Q: What does harmonic transition-state theory on RPBE//rev-vdW-DF2 give for the reaction CH2CHCHCH2O* + O* → CH2CHCCH2O* + OH* on Ru(10-11)?
A: The log10 of the forward rate coefficient in s⁻¹ per surface site at 200 °C, for unit coverages of the reactants is 1.2, the log10 of the forward rate coefficient in s⁻¹ per surface site at 300 °C, for unit coverages of the reactants is 3.4, the log10 of the forward rate coefficient in s⁻¹ per surface site at 400 °C, for unit coverages of the reactants is 4.9 and the base-10 logarithm of the per-site reverse rate constant in s⁻¹ at 300 °C and unit coverages is 4.7.

Q: What does harmonic transition-state theory on optB88-vdW//rev-vdW-DF2 give for the reaction Mo((CH3)3CN)2(N(CH3)2)2* → Mo(CH3C(CH2)(CH3)N)((CH3)3CN)(N(CH3)2)2* + H* on Mo(110) precovered with 4.6 NH per nm² (simulation cell of 1.75 nm² in the surface plane) (remark: the same calculation in rev-vdW-DF2 missed its lab check on clean surfaces' barriers; may be too fast, as any rise to the separated fragments isn't counted)?
A: The log10 of the forward rate coefficient in s⁻¹ at 200 °C is 5.5, the log10 of the forward rate coefficient in s⁻¹ at 300 °C is 6.8, the log10 of the forward rate coefficient in s⁻¹ at 400 °C is 7.7 and the decadic logarithm of the reactive sticking coefficient at 300 °C in the absence of blocking by the layer is 0.0.